Calculated properties

W6AlGe in Pm-3, no. 200 by r²SCAN → incompressibility 276 GPa
Gd2Mo3O12 in Pba2 by r²SCAN → electron effective mass along the c axis 2.3 m₀, electron effective mass along [010] 3.8 m₀, me*[100] 3.8 m₀
Ca2NiIrZn in Imm2 by r²SCAN → electric field gradient Vzz at Ca -3.32 ×10²¹ V/m², asymmetry parameter of the electric field gradient at Ca 0.87, magnitude of CQ(Ca) 3.28 MHz, frequency of the uppermost Ca NQR line 0.645 MHz, electric field gradient Vzz at Ni -3.53 ×10²¹ V/m², asymmetry parameter of the electric field gradient at Ni 0.13
V4GeC2P in P-6m2, no. 187 by r²SCAN → R(450 nm) 44 %, R(550 nm) 50 %, R(633 nm) 53 %, R(650 nm) 54 %
Pu(SeO3)2 (plutonium(IV) selenite) in P2_1/c, no. 14 by r2SCAN+U → depth of the other spin channel's band edge below the valence band maximum 0.22 eV, CBM offset between the two spin channels 1.06 eV
Mg3TiRh4 in P4/mmm by r²SCAN → incompressibility 149 GPa
NiCu3 in Pnma by r²SCAN → average interband dielectric loss factor ε″ over the 800–2500 nm band 36
Sc13Mg2 in P-1, no. 2 by r²SCAN → total magnetic moment per atom 0.46 μB per atom
KIn4I5 in I4/m, no. 87 by r2SCAN+rVV10 → ⟨q_Bader⟩(K) 0.82 e, ⟨q_Bader⟩(In) 0.63 e, ⟨q_Bader⟩(I) -0.67 e
NiGaSi in P4/nmm by r²SCAN → plasma frequency 7.20 eV, square root of the mean-square Fermi velocity 9.68 ×10⁵ m/s, resistivity–mean free path product (ρλ) 9.65 ×10⁻¹⁶ Ω m², minimum plasma frequency 6.55 eV, maximum plasma energy ħω_p 7.50 eV, resistivity × MFP along the best axis 8.88 ×10⁻¹⁶ Ω m²
RhGe4 in P3_121, no. 152 by r²SCAN → incompressibility 109 GPa
C12H12N2O3S in P-1, no. 2 by r2SCAN+rVV10 → shear modulus of elasticity 6.6 GPa, Young's modulus of elasticity 17.1 GPa, Poisson's ratio ν 0.29, mass density 1.54 g/cm³, hydrostatic bulk modulus 13.3 GPa, AU 1.0
InGa2PaBr8 in P2/m, no. 10 by r2SCAN+rVV10 → electron effective mass for density of states calculations 27 m₀, effective density of states in the conduction band at room temperature 3.5e+21 per cm³, energy of the next conduction band above the lowest one 0.17 eV, hole mass 1.9 m₀, in-plane effective mass of holes 1.9 m₀, hole density-of-states effective mass 2.2 m₀
Tl2ZnGeCl6 in R-3, no. 148 by r2SCAN+rVV10 → me* 0.37 m₀
ScNbCo in C2/m by r²SCAN → total magnetic moment per atom 0.00 μB per atom
AgInAs2O7 in C2/c by r²SCAN → heat of formation -1.34 eV atom⁻¹
Pd8PtSb2 in C2/m, no. 12 by r²SCAN → unscreened Drude plasma energy 3.87 eV, lowest unscreened intraband plasma energy over electric-field directions 3.40 eV, localised surface plasmon Q factor (−ε1/ε2) for 633 nm light 0.38, solar absorptance αs (opaque) 35 %, visible light transmittance of a 10 nm film 25 %, width of the hyperbolic region 0.00 eV
YScO2(O2) in Cm, no. 8 by HSE06 → computed bandgap 5.45 eV
Zr5Ge2As in I4/mcm by r²SCAN → 4d orbital population per Zr atom (occupied states) 3.1, zirconium 4d band centre (filled states only, Fermi level at zero) -1.63 eV, 4s orbital population per Ge atom (occupied states) 1.3, germanium 4s band centre (filled states only, Fermi level at zero) -8.96 eV, 4p orbital population per Ge atom (occupied states) 3.0, germanium 4p band centre (filled states only, Fermi level at zero) -2.89 eV
La8IrZn2 in C2/m, no. 12 by r²SCAN → R(450 nm) 60 %, R(550 nm) 65 %, R(633 nm) 66 %, R(650 nm) 66 %
Ca2Ir2B in Immm, no. 71 by r²SCAN → R(450 nm) 47 %, R(550 nm) 45 %, R(633 nm) 41 %, R(650 nm) 41 %
NiCuGa2 in Pnma by r²SCAN → wavelength of the reflectance dip 700 nm, dip reflectivity R_dip 54 %
Sc4NiPt5 in C2/m, no. 12 by r²SCAN → second-order elastic constant C46 -0.1 GPa
stillwellite-type calcium borophosphate by r²SCAN → me* 0.54 m₀
Ca2Mn2O7 in P-1, no. 2 by r2SCAN+U → second-order elastic constant C24 0.9 GPa, second-order elastic constant C25 -4.8 GPa, second-order elastic constant C26 -22.1 GPa, second-order elastic constant C34 -12.2 GPa, second-order elastic constant C35 3.4 GPa, second-order elastic constant C36 -14.1 GPa
TbIr2B2 in Fddd, no. 70 by r²SCAN → ⟨q_Bader⟩(Tb) 1.77 e, ⟨q_Bader⟩(Ir) -0.97 e, ⟨q_Bader⟩(B) 0.08 e
TaFe4Al in F-43m, no. 216 by r²SCAN → heat of formation -0.15 eV atom⁻¹
HfZr2Ir2In3 in Amm2, no. 38 by r²SCAN → magnitude of CQ(Zr) 45.1 MHz, frequency of the uppermost Zr NQR line 13.3 MHz
Sc4GaSiN2 in P-6m2, no. 187 by r²SCAN → real dielectric function ε1(633 nm) -1.1, imaginary part of the dielectric function at 633 nm 12
Nb4VSn2 in R-3m, no. 166 by r²SCAN → heat of formation -0.12 eV atom⁻¹
VOF3 (vanadium oxytrifluoride) in Pna2_1, no. 33 by r2SCAN + spin-orbit coupling → valence-band spin-splitting energy 0.00 meV, magnitude of the conduction-band spin splitting 6 meV
Sr3Ca2Al5Sn in P-6m2, no. 187 by r²SCAN → CIELAB lightness L* 79, color coordinate a* 1, CIELAB b* 2, CIELAB chroma C* 2